Simulation summary

| formula | case | method | remark | net spin on all the Ag atoms [electrons] | net spin on all the C atoms [electrons] | net spin on all the Si atoms [electrons] |
|---|---|---|---|---|---|---|
| 4H-silicon carbide | interstitial silver atom (Ag_i), 4H stacking, Q = 0 e, electron spin 1/2, symmetry ≈ Cs | DFT-HSE06 | this charge is never the stable one | 0.02 | 0.40 | 0.59 |